Lu₂Zn₄HfO₄S₅(601) surface (C222, no. 21) by r2SCAN => specific surface energy 0.78 J/m^2